Simulation summary

| Formula | Symmetry | Case | Theory | Energy of cleavage [J m⁻²] |
|---|---|---|---|---|
| ordered InOCl0.5Br0.5 | Pmm2 | isolated sheet, 1-layer-thick film | PET-MAD-S 1.6+D3(BJ) (machine-learned potential) | 0.2 |